[r2SCAN+rVV10] pristine (100) surface of TiN, reaction MoCl5 → MoCl4* + Cl* at a full inhibitor layer of iodoethane (bound by EtI → C2H5* + I*; 1.7 per nm²), less one molecule per cell,, in-plane cell area 1.78 nm² (remark: an unconfirmed saddle; its electronic state is in doubt; the inhibitors move aside, over an unknown barrier): Bader charge of the reacting Ti atom at the transition state = 1.94 e, Bader charge of the reacting Mo atom at the transition state = 1.39 e, Bader charge of the reacting Cl atom at the transition state = -0.65 e